Computed values

ordered HfS₀.₆SeTe₀.₄ in P3m1, under biaxial strain of +4.5% in the (0001) plane by r2SCAN+D3(BJ) → calculated band-gap energy 0.3 eV